First-principles data

Calculations on an O atom (bonded to 2 In and 1 Ga; 3.37 Å from the defect) at an O vacancy (charge 0; the missing O was bonded to 2 In and 1 Ga; nearest metals In at 1.5 Å, Ga at 1.9 Å, Zn at 3.0 Å, In at 3.1 Å and Ga at 3.4 Å) in InGaZnO4 in a low-density amorphous state at 4.75 g/cm³ with DFT-r2SCAN (remark: not checked against measurements; a learned potential made the glass; includes a lasting rearrangement of the glass; with the core hole its sign may differ) yield an initial-state ΔBE(O 1s) vs. the O mean in the defect-free film of -0.07 eV and an O 1s BE shift (initial state only, same atom, defective minus pristine) of -0.51 eV.